{"compound": "Ba3Mn2O8 (barium hypomanganate)", "space_group": "R-3m, #166", "method": "GGA-PBE", "highest spin moment of any atom [μ_B]": 1.609}